At the GGA-PBE level, CdO<sub>6</sub>Sc<sub>2</sub>Zn<sub>2</sub> (R3m) shows a CBM effective mass of 0.34 m₀.

According to GGA-PBE, Hf3Si3As8 (Imm2) (remark: doubtful: it includes the strain energy of another functional's geometry) has a formation enthalpy of -0.18 eV atom⁻¹.